single W adatom on Mo(110) with 0.25 ML Au substituted into the top layer; r2SCAN+rVV10 (remark: the adatom is metastable, as it's lower once it enters or rearranges the surface; the added element's arrangement is assumed); energy change for site exchange with a surface atom: -2.085 eV
an adlayer of dmap on Ni/Si-terminated NiSi(010) (axes b < a < c), 1.73 nm² cell, dmap: 1-dimethylamino-2-propoxide; optB88-vdW//rev-vdW-DF2 (remark: not checked against measurements); mean formation energy per adsorbate at 0.6 per nm², referenced to CH4(g), H2O(g), NH3(g) and H2(g): 2.06 eV; mean formation energy per adsorbate at 1.2 per nm², referenced to CH4(g), H2O(g), NH3(g) and H2(g): 2.04 eV; mean formation energy per adsorbate at 1.7 per nm², referenced to CH4(g), H2O(g), NH3(g) and H2(g): 2.30 eV; mean formation energy per adsorbate at 2.3 per nm², referenced to CH4(g), H2O(g), NH3(g) and H2(g): 2.45 eV; mean formation energy per adsorbate at 2.9 per nm², referenced to CH4(g), H2O(g), NH3(g) and H2(g): 2.65 eV; mean formation energy per adsorbate at 3.5 per nm², referenced to CH4(g), H2O(g), NH3(g) and H2(g): 2.83 eV
cubic ordered Ga0.875Al0.125As in F-43m, No. 216, Ge-for-As substitution, ordered-alloy host, Wyckoff position 16e, coordinated by 4 Ga atoms (mean bond length 2.46 Å), elemental reservoirs; r2SCAN with HSE06 band edges (remark: not checked against measurements); defect formation energy at mid-gap: 1.06 eV; equilibrium charge state for a mid-gap Fermi level: -1 e
corundum (aluminum(III) oxide), defect pair of a Ga-for-Al substitution and a C-for-O substitution, charge -1, spin 1/2, about C1 symmetry, nucleus: Al with 5 O at 1.87 to 2.08 Å and 1 C at 1.97 Å, 1.97 Å from the atom with the most spin; HSE (remark: the isotropic part lacks core polarization); ²⁷Al principal hyperfine constant Aii (smallest in magnitude): 71.3 MHz; intermediate-magnitude principal component of A(²⁷Al): 71.6 MHz; largest-magnitude principal value of the ²⁷Al hyperfine tensor: 95.7 MHz
the reaction CH3NH2* → CH2NH2* + H* on Al-terminated NiAl(100); harmonic transition-state theory on optB88-vdW//rev-vdW-DF2 (remark: the same calculation in rev-vdW-DF2 missed its lab check on barriers); log10(kf/s⁻¹) at 200 °C: 0.5; log10(kf/s⁻¹) at 300 °C: 2.6; log10(kf/s⁻¹) at 400 °C: 4.0; 300 °C reverse rate constant per site at unit coverages, log10(k/s⁻¹): -3.7; log10 of the fraction of gas-phase collisions with the surface that lead to reaction at 300 °C: -1.8
bixbyite In2O3 in Ia-3, Al on In's site next to Si on In's site, charge +1, C1 symmetry, atom: the defect's Si, with 4 O as neighbours; r²SCAN (remark: the structure may be metastable in r2SCAN; the defect has a further local mode, which wasn't calculated); largest principal self-force constant with all other atoms frozen: 38.1 eV/Å²; on-site IFC (intermediate axis, other atoms fixed): 31.2 eV/Å²; self-force constant along the softest principal axis with the rest of the lattice frozen: 28.0 eV/Å²
BCl3 adsorbate on OCH3-modified α-cristobalite SiO2(101) (OCH3: 4.9 nm⁻²), molecular adsorption, coverage 0.61 nm⁻²; r2SCAN+rVV10 (remark: distant slab atoms move, so it may depend on the cell's size; at best metastable, as a reacted form is lower in r2SCAN+rVV10); sum of the net atomic Bader charges over the adsorbate: -0.02 e; change in vacuum level on adsorption: 0.83 eV
rutile germanium(IV) oxide in P4_2/mnm, No. 136, Os-for-Ge substitution, charge 0, spin 1, about D2h symmetry, nucleus: Os with 6 O at 1.95 to 1.97 Å, part of the defect and with the most spin; PBEsol on HSE06 geometries (remark: transition-metal guests' couplings missed their lab check; much of the isotropic part may be the PAW potential's error; the PAW potential made test molecules' isotropic parts too large; the orbital term is left out, and may be large; the isotropic part lacks core polarization); ¹⁸⁹Os isotropic hyperfine coupling constant: -234 MHz